{"formula": "AgIrMoW", "sg": "#25", "case": "uniaxially strained by -0.8% along [100]", "xc": "DFT-LDA", "longest distance from Mo to its first shell of neighbours [Å]": 2.818, "mean transverse strain [%]": 0.211}